First-principles data

Calculations on Cd5SeS4 [P21] (start: r²SCAN, carriers: electrons) with G₀W₀@r²SCAN yield a G₀W₀ conduction-band effective mass in the light-mass direction of 0.15 m0, a largest principal electron effective mass (G₀W₀) of 0.16 m0, an assured G0W0 electron DOS effective mass of 0.15 m0, a G₀W₀ conduction-band complexity factor of 1 and an assured n-type complexity factor calculated with G0W0 of 1.
Calculations on BiInTe [Pbam, no. 55] (start: r²SCAN, carriers: electrons) with G₀W₀@r²SCAN yield a G₀W₀ conduction-band effective mass in the light-mass direction of 0.06 m0, a largest principal electron effective mass (G₀W₀) of 0.16 m0, an assured G0W0 electron DOS effective mass of 0.15 m0, a G₀W₀ conduction-band complexity factor of 1.8 and an assured n-type complexity factor calculated with G0W0 of 1.8.
With G₀W₀@HSE06, we obtain for Ag2HgGeTeSe3 [Cm, no. 8] (start: HSE06, carriers: electrons) a G₀W₀ conduction-band effective mass in the light-mass direction of 0.08 m0, a largest principal electron effective mass (G₀W₀) of 0.11 m0, an electron DOS effective mass (G0W0) of 0.08 m0, an assured G0W0 electron DOS effective mass of 0.08 m0, a G₀W₀ conduction-band complexity factor of 0.8 and an assured n-type complexity factor calculated with G0W0 of 0.8.